GGA-PBEsol run on Mg3Y3Au2Ga (space group P-62m) finished: calculated band gap = 0.0 eV
LDA run on NbCoGe (space group Pnma, orthorhombic), (100) facet, 9.4 Å thick film finished: calculated band gap = 0.0 eV